Computed values

compound; method; remark; adsorption energy from the free atom, once it has entered or rearranged the surface [eV]
individual Mo adatom on Cu(111) in the presence of 0.25 ML of coadsorbed Cl; r²SCAN+rVV10; "this method missed its lab check on metal adatoms; functionals disagree on its spin; the added element's arrangement is assumed; one such structure, met by chance"; -4.451
a single Mo adatom on Rh(110); PBEsol; "the same calculation in r2SCAN+rVV10 missed its lab check on metal adatoms; one such structure, met by chance"; -7.193
a single Ru adatom on Co(0001) with Sb in a quarter of its top layer; RPBE; "the same calculation in r2SCAN+rVV10 missed its lab check on metal adatoms; the added element's arrangement is assumed; one such structure, met by chance"; -5.521